According to DFT (r2SCAN), zinc-blende SiC (3C, F-43m) with 6.25% O substitution on the Si sublattice (3.0×10²¹ dopants/cm³) (non-SOC calculation, ordered array of charge-neutral dopants, local symmetry C2v, undoped lattice constants from r2SCAN) (remark: not checked against measurements) has a shift on doping of the fourth-lowest level into which the valence band edge splits (majority spin) of 0.373 eV and a spectral weight of the fourth-lowest level into which the valence band edge splits (majority spin) of 15 %.